Calculated properties

- MoAuZn [P4mm]: PET-OMAD-S (machine-learned potential) elastic constant C44 72.82 GPa, Poisson's ratio (Hill average) 0.361, longitudinal speed of sound in a polycrystal 4.330 km/s, transverse speed of sound in a polycrystal 2.021 km/s, elastic Debye temperature 273.9 K